DFT results

Within r2SCAN+rVV10, UMoO4 in P2/c is found to have a maximum local magnetic moment of 1.49 μB, a saturation magnetic polarisation Js of 0.60 T and a lowest energy among non-FM spin configurations, referenced to FM of 39 meV per magnetic atom.